Computed values

DFT (PBEsol) gives the monoclinic Gd₂Si₂O₇ (0 1 0) surface (#14) (16.5 Å thin film) a mean NN distance of 1.745 angstrom, an extent of the slab's atomic coordinates along the surface normal of 15.38 angstrom and a minimum atomic pair distance r_min of 1.615 angstrom. r2SCAN meta-GGA predicts that the orthorhombic TiTaAl₄ (0 1 0) surface (#63) (6.1 Å thin film) has a mean NN distance of 2.727 angstrom, an extent of the slab's atomic coordinates along the surface normal of 4.293 angstrom and a minimum atomic pair distance r_min of 2.688 angstrom. DFT (PBEsol) gives the (110) surface of NbVCo2 (P4/mmm) (7.8 Å film) a mean NN distance of 2.389 angstrom, an extent of the slab's atomic coordinates along the surface normal of 6.141 angstrom and a minimum atomic pair distance r_min of 2.227 angstrom. r2SCAN meta-GGA predicts that the tetragonal V₃Mo₄ (1 0 0) surface (#139) (6.1 Å thin film) has a mean NN distance of 2.483 angstrom, an extent of the slab's atomic coordinates along the surface normal of 5.066 angstrom and a minimum atomic pair distance r_min of 2.403 angstrom. DFT (PBEsol) predicts that the rhombohedral FeCo₄Ni₃ (11-20) surface (#160) (6.1 Å thin film) has a mean NN distance of 2.358 angstrom, an extent of the slab's atomic coordinates along the surface normal of 4.945 angstrom and a minimum atomic pair distance r_min of 2.310 angstrom. DFT (PBEsol) gives a (110) film of Y2RuCo (about 7 Å thick, with Cu for the outermost Co) a mean NN distance of 2.808 angstrom, a separation of the outermost nuclei along the surface normal of 4.805 angstrom and a nearest-neighbor distance between a substituted site and the rest of the film of 2.809 angstrom. r2SCAN meta-GGA gives the orthorhombic TaMoSi (1 0 0) surface (#62) (10.2 Å thin film) a mean NN distance of 2.502 angstrom, an extent of the slab's atomic coordinates along the surface normal of 8.949 angstrom and a minimum atomic pair distance r_min of 2.368 angstrom. r2SCAN meta-GGA gives the triclinic PdGaF₆ (0 1 0) surface (#2) (11.2 Å thin film) a mean NN distance of 1.883 angstrom, an extent of the slab's atomic coordinates along the surface normal of 10.75 angstrom and a minimum atomic pair distance r_min of 1.750 angstrom. DFT (PBEsol) gives the (110) surface of TaMnRuGa (F-43m) (6.4 Å film) a mean NN distance of 2.544 angstrom, an extent of the slab's atomic coordinates along the surface normal of 4.650 angstrom and a minimum atomic pair distance r_min of 2.487 angstrom. r2SCAN meta-GGA gives the L10 VIr (1 0 1) surface (17.4 Å thin film) a mean NN distance of 2.535 angstrom, an extent of the slab's atomic coordinates along the surface normal of 15.45 angstrom and a minimum atomic pair distance r_min of 2.481 angstrom. r2SCAN meta-GGA predicts that the high-pressure orthorhombic FeP₄ (1 1 0) surface (8.9 Å thin film) has a mean NN distance of 2.161 angstrom, an extent of the slab's atomic coordinates along the surface normal of 8.026 angstrom and a minimum atomic pair distance r_min of 2.057 angstrom. HSE06 hybrid DFT gives the monoclinic Cu₂HfS₃ (1 0 0) surface (#11) (6.0 Å thin film) a mean NN distance of 2.277 angstrom, an extent of the slab's atomic coordinates along the surface normal of 3.755 angstrom and a minimum atomic pair distance r_min of 2.225 angstrom. HSE06 hybrid DFT predicts that the vacancy-ordered double perovskite Cs₂HfBr₆ (1 1 1) surface (12.4 Å thin film) has a mean NN distance of 2.888 angstrom, an extent of the slab's atomic coordinates along the surface normal of 9.463 angstrom and a minimum atomic pair distance r_min of 2.604 angstrom. DFT (PBEsol) predicts that a slab model of the (001) surface of Pd₂Au₄In₃ (about 8 Å thick, orientation given in the ordered crystal's axes, with gallium in place of the outermost indium) has a mean NN distance of 2.665 angstrom, a separation of the outermost nuclei along the surface normal of 6.908 angstrom and a nearest-neighbor distance between a substituted site and the rest of the film of 2.529 angstrom. r2SCAN meta-GGA predicts that the orthorhombic Pd₂Ge₃ (0 0 1) surface (#62) (9.5 Å thin film) has a mean NN distance of 2.467 angstrom, an extent of the slab's atomic coordinates along the surface normal of 8.475 angstrom and a minimum atomic pair distance r_min of 2.423 angstrom. r2SCAN meta-GGA predicts that the (100) surface of Al2BP2As (I-4m2) (5.5 Å film) has a mean NN distance of 2.197 angstrom, an extent of the slab's atomic coordinates along the surface normal of 4.467 angstrom and a minimum atomic pair distance r_min of 1.943 angstrom. r2SCAN meta-GGA gives the (010) surface of Au2Ag6Sb (Immm) (4.3 Å film) a mean NN distance of 2.824 angstrom, an extent of the slab's atomic coordinates along the surface normal of 2.819 angstrom and a minimum atomic pair distance r_min of 2.770 angstrom. HSE06 hybrid DFT predicts that the monoclinic BaTiO₃ (1 0 0) surface (#12) (12.9 Å thin film) has a mean NN distance of 1.981 angstrom, an extent of the slab's atomic coordinates along the surface normal of 10.80 angstrom and a minimum atomic pair distance r_min of 1.758 angstrom. DFT (PBEsol) gives the tetragonal SrAgIn₂Sn (1 0 0) surface (#107) (6.9 Å thin film) a mean NN distance of 2.905 angstrom, an extent of the slab's atomic coordinates along the surface normal of 5.272 angstrom and a minimum atomic pair distance r_min of 2.720 angstrom. HSE06 hybrid DFT gives the monoclinic Mg₂GeSiO₆ (0 1 0) surface (#14) (5.0 Å thin film) a mean NN distance of 1.782 angstrom, an extent of the slab's atomic coordinates along the surface normal of 4.395 angstrom and a minimum atomic pair distance r_min of 1.641 angstrom. r2SCAN meta-GGA predicts that the orthorhombic TiNbNi (0 1 0) surface (#46) (9.1 Å thin film) has a mean NN distance of 2.499 angstrom, an extent of the slab's atomic coordinates along the surface normal of 7.555 angstrom and a minimum atomic pair distance r_min of 2.410 angstrom. r2SCAN meta-GGA predicts that the (100) surface of SrAg2Bi2 (P4/nmm) (4.7 Å film) has a mean NN distance of 2.906 angstrom, an extent of the slab's atomic coordinates along the surface normal of 3.321 angstrom and a minimum atomic pair distance r_min of 2.819 angstrom. r2SCAN meta-GGA predicts that the trigonal MgYAl₄ (10-10) surface (#164) (4.8 Å thin film) has a mean NN distance of 2.835 angstrom, an extent of the slab's atomic coordinates along the surface normal of 3.398 angstrom and a minimum atomic pair distance r_min of 2.672 angstrom. r2SCAN meta-GGA gives the rhombohedral MgHfAs₂ (11-20) surface (#166) (5.7 Å thin film) a mean NN distance of 2.644 angstrom, an extent of the slab's atomic coordinates along the surface normal of 4.132 angstrom and a minimum atomic pair distance r_min of 2.600 angstrom. r2SCAN meta-GGA predicts that the tetragonal Y₅Pd₄Ga (1 1 0) surface (#123) (7.4 Å thin film) has a mean NN distance of 2.935 angstrom, an extent of the slab's atomic coordinates along the surface normal of 5.135 angstrom and a minimum atomic pair distance r_min of 2.800 angstrom. r2SCAN meta-GGA predicts that the tetragonal NbV₄Mn₅ (1 0 1) surface (#123) (11.3 Å thin film) has a mean NN distance of 2.383 angstrom, an extent of the slab's atomic coordinates along the surface normal of 10.45 angstrom and a minimum atomic pair distance r_min of 2.216 angstrom. DFT (PBEsol) gives a (110) film of LaSb (about 15 Å thick, with Lu for the outermost La) a mean NN distance of 3.264 angstrom, a separation of the outermost nuclei along the surface normal of 11.70 angstrom and a nearest-neighbor distance between a substituted site and the rest of the film of 3.099 angstrom. r2SCAN meta-GGA predicts that the orthorhombic NiSi (1 0 0) surface (#59) (4.4 Å thin film) has a mean NN distance of 2.299 angstrom, an extent of the slab's atomic coordinates along the surface normal of 2.811 angstrom and a minimum atomic pair distance r_min of 2.276 angstrom. r2SCAN+rVV10 gives a nanosheet of orthorhombic WSeTe (#59) (layer count 2) a mean NN distance of 2.592 angstrom, a separation of the outermost nuclei along the surface normal of 10.58 angstrom and an average interlayer distance d of 6.947 angstrom. r2SCAN meta-GGA predicts that the (010) surface of Y5TeSe5 (C2/m) (8.6 Å film) has a mean NN distance of 2.811 angstrom, an extent of the slab's atomic coordinates along the surface normal of 6.671 angstrom and a minimum atomic pair distance r_min of 2.711 angstrom. HSE06 hybrid DFT gives the (001) surface of Ra2GeO4 (I4/mmm) (13.3 Å film) a mean NN distance of 2.163 angstrom, an extent of the slab's atomic coordinates along the surface normal of 10.58 angstrom and a minimum atomic pair distance r_min of 1.829 angstrom. DFT (PBEsol) gives a slab model of the (10-11) surface of Ta₂W₃Mo₂ (about 11 Å thick, orientation given in the ordered crystal's axes, with niobium in place of the outermost tantalum) a mean NN distance of 2.640 angstrom, a separation of the outermost nuclei along the surface normal of 10.47 angstrom and a nearest-neighbor distance between a substituted site and the rest of the film of 2.543 angstrom.